Computed values

compound & space group & case & functional & remark & result \\
\hline
Ba$_{2}$Bi$_{2}$O$_{5}$ & P2$_{1}$/c & - & an optimally tuned hybrid (PBE-based, with a spin-orbit correction) & - & calculated excess of the least direct gap over the band gap, by the optimally tuned hybrid 0.05 eV \\
Ir$_{2}$Pd$_{3}$ & R$\bar{3}$m & - & r2SCAN meta-GGA & - & net moment 0.00 μB per atom \\
YCo$_{2}$Ge$_{2}$ & I4/mmm & (001) face & r2SCAN meta-GGA & on the Y side of (001), next to Y & energy of H2's fragments side by side in r2SCAN -0.51 eV \\
Nb$_{5}$SiB$_{2}$ & I4/mcm & (211) face & r2SCAN meta-GGA & - & surface energy 2.90 J/m² \\
NiPdAl$_{2}$ & P4/mmm & - & r2SCAN meta-GGA & - & net moment 0.00 μB per atom \\
HfTiO4 & P-1 & neutral O vacancy & r2SCAN meta-GGA & - & change of the net moment by a vacancy 0.00 μB \\
Ge$_{2}$Te$_{3}$ & P$\bar{3}$1m & - & r2SCAN+rVV10 & - & bulk modulus 17 GPa \\
Nb$_{7}$Te$_{6}$ & P$\bar{1}$ & - & r2SCAN meta-GGA & - & energy of formation -0.48 eV per atom \\
ZrPd$_{2}$Cu & Pmmn & - & r2SCAN meta-GGA & - & density 9.82 g/cm³; energy above competing phases 24 meV/atom; cohesive energy 5.06 eV/atom; states at Fermi level 0.37 per eV per atom \\
Mg$_{8}$Mn$_{3}$O$_{11}$ & R$\bar{3}$m & - & HSE06 hybrid DFT & - & energy of formation -2.54 eV per atom \\
EuBN & Cmcm & - & r2SCAN meta-GGA & - & net moment 0.00 μB per atom \\
SrMn$_{2}$Sb$_{2}$ & P$\bar{3}$m1 & - & r2SCAN+rVV10 & - & calculated band gap 0.38 eV \\
epsilon-dititanium nitride & - & (110) face & r2SCAN meta-GGA & - & surface energy 2.52 J/m² \\
La$_{2}$FeGaO$_{6}$ & P2$_{1}$/c & gap: HSE06, wavelength: 589, thickness: 500 & r2SCAN+U & - & calculated Kane energy of the transition across the least direct gap 0.00 eV \\
Zr$_{3}$BiN & Cmcm & - & r2SCAN meta-GGA & - & density 8.69 g/cm³; energy above competing phases 18 meV/atom; cohesive energy 5.84 eV/atom; states at Fermi level 0.54 per eV per atom \\
Ba$_{3}$ZnGe$_{2}$ & Pnma & - & r2SCAN+rVV10 & - & shear modulus 14 GPa; Young's modulus 35 GPa \\